{"formula": "HCl* dissociation to Cl* and H* on the Si-terminated NiSi2(111) surface", "xc": "rev-vdW-DF2", "Cl–H distance in the transition state, breaking bond [Å]": 1.53, "modulus of the imaginary harmonic frequency of the transition structure on a rigid slab [1/cm]": 763, "net atomic Bader charges summed over the adsorbate in the transition state [e]": -0.27, "change in forward activation energy on including zero-point energy [eV]": -0.09}
{"formula": "monoclinic (P21/c) ZrO2 with In on 6.25% of the cation sites and compensating vacancies on 1.56% of the O sites", "case": "stress-free, one quasi-random Zr30In2O63 cell", "xc": "HSE", "remark": "not checked against measurements", "min(a_pc, b_pc, c_pc) [Å]": 5.160, "intermediate pseudocubic lattice parameter [Å]": 5.196, "max(a_pc, b_pc, c_pc) [Å]": 5.331}
{"formula": "clean W(110) surface", "case": "tricarbonyl(trimethylenemethane)ruthenium adsorbed on a full inhibitor layer of 3-hexyne (bound by hexyne → C6H9* + ½ H2; 3.4 per nm²), less one molecule per cell,, 1.48 nm² supercell", "xc": "optB88-vdW//r2SCAN+rVV10", "remark": "not checked against measurements", "molecular E_ads, negative for exothermic adsorption [eV]": -0.84}
{"formula": "amorphous gallium-zinc oxide (5:1 Ga:Zn)", "case": "O atom (bonded to 3 Ga and 1 Zn; 3.31 Å from the defect) at an O vacancy holding one H (charge -1; as H on metal; the missing O was bonded to 2 Ga and 1 Zn; nearest metals Ga at 1.2 Å, Ga at 1.8 Å, Zn at 2.5 Å, Ga at 3.3 Å and Ga at 3.3 Å)", "xc": "LAK on r2SCAN geometries", "remark": "such values missed their lab check; a learned potential made the glass; metals trap two of the electrons, and in HSE06 such forms are almost never as stable as charge +1", "C_Q(¹⁷O) [MHz]": 2.65}